Computed values

According to r²SCAN, NaMg4 (Pbcm) has a mean atomic volume of 26 Å³ per atom.
At the r²SCAN level, Ca4C3 (I-4m2) shows a mean atomic volume of 25 Å³ per atom.
According to r²SCAN, CaRh2Se4 (Pnma) has a mean atomic volume of 20 Å³ per atom.
According to r²SCAN+U, Mn2SiTeF6 (Fdd2) has a mean atomic volume of 17 Å³ per atom.